First-principles data

When spinel MgO4Rh2 is calculated with r2SCAN, the clamped-ion permittivity ε∞ computed with the r2SCAN functional is 6.06.
When CsBiSc2O6 (R-3) is calculated with r2SCAN, the clamped-ion permittivity ε∞ computed with the r2SCAN functional is 3.33.
We ran r2SCAN on triclinic As2Cs2O16SnTiW2 (P1, No. 1) and found that its clamped-ion permittivity ε∞ computed with the r2SCAN functional is 2.95.
We ran r2SCAN on orthorhombic Ag2LiS3SbSe (Pmn2_1, No. 31) and found that its clamped-ion permittivity ε∞ computed with the r2SCAN functional is 6.56.
When triclinic O12Y4Zr3 (P-1, No. 2) is calculated with r2SCAN, the clamped-ion permittivity ε∞ computed with the r2SCAN functional is 4.21.
We ran r2SCAN on monoclinic In2P12Zn15 (C2/c, No. 15) and found that its clamped-ion permittivity ε∞ computed with the r2SCAN functional is 11.79.
We ran r2SCAN on InO4V-III and found that its clamped-ion permittivity ε∞ computed with the r2SCAN functional is 3.89.
We ran r2SCAN on monoclinic AsGa3S3 (Cm, No. 8) and found that its clamped-ion permittivity ε∞ computed with the r2SCAN functional is 7.20.
When trigonal AcGaN2 (P3_121, No. 152) is calculated with r2SCAN, the clamped-ion permittivity ε∞ computed with the r2SCAN functional is 6.54.
We ran r2SCAN on trigonal BaBi2Mg2 (P-3m1, No. 164) and found that its clamped-ion permittivity ε∞ computed with the r2SCAN functional is 10.53.
When HfTe2O8 (P21) is calculated with r2SCAN, the clamped-ion permittivity ε∞ computed with the r2SCAN functional is 4.46.
We ran r2SCAN on rhombohedral B2KNbO6 (R-3, No. 148) and found that its clamped-ion permittivity ε∞ computed with the r2SCAN functional is 3.41.
We ran r2SCAN on tetragonal AlHSe (P4_2/mmc, No. 131) and found that its clamped-ion permittivity ε∞ computed with the r2SCAN functional is 6.43.
We ran r2SCAN on Cs5SnP3 (C2/m) and found that its clamped-ion permittivity ε∞ computed with the r2SCAN functional is 6.02.
When orthorhombic As2MgSi (Pna2_1, No. 33) is calculated with r2SCAN, the clamped-ion permittivity ε∞ computed with the r2SCAN functional is 8.60.
We ran r2SCAN on cubic BiNa3Se3 (I-43m, No. 217) and found that its clamped-ion permittivity ε∞ computed with the r2SCAN functional is 4.45.
We ran r2SCAN on rhombohedral Mg2O8Pt3 (R-3m, No. 166) and found that its clamped-ion permittivity ε∞ computed with the r2SCAN functional is 5.38.
When orthorhombic AlAsCaO4 (Ccc2, No. 37) is calculated with r2SCAN, the clamped-ion permittivity ε∞ computed with the r2SCAN functional is 3.15.
We ran r2SCAN on Li2CaH4 (Pnma) and found that its clamped-ion permittivity ε∞ computed with the r2SCAN functional is 3.75.
When cubic ordered CdTe0.75Se0.25 (P-43m, No. 215) is calculated with r2SCAN, the clamped-ion permittivity ε∞ computed with the r2SCAN functional is 7.32.
We ran r2SCAN on HgZnBe2Te4 (Pmm2) and found that its clamped-ion permittivity ε∞ computed with the r2SCAN functional is 8.36.
We ran r2SCAN on cubic ordered In0.25Al0.75N (P-43m, No. 215) and found that its clamped-ion permittivity ε∞ computed with the r2SCAN functional is 4.88.
When tetragonal LaO4V (I4_1/amd, No. 141) is calculated with r2SCAN, the clamped-ion permittivity ε∞ computed with the r2SCAN functional is 3.91.
We ran r2SCAN on orthorhombic AlAsSe2Zn2 (Cmc2_1, No. 36) and found that its clamped-ion permittivity ε∞ computed with the r2SCAN functional is 6.93.